DFT results

Formula  Case  Theory  Remark  Harmonic wavenumber of the band's lowest mode [cm-1]  Harmonic wavenumber of the band's highest mode [cm-1]
otherwise H-covered Si(001)-2×1  band of the antisymmetric C-H stretch of CH3 bonded to Ge (2 modes per cell) at the reacting site after the step SiH3CH3(g) → SiH3* + CH3* (at neighbouring atoms of two dimers in one row (bare Ge and bare Ge)), 2.4 nm² cell  r2SCAN+rVV10  the product may have lower forms  3125  3136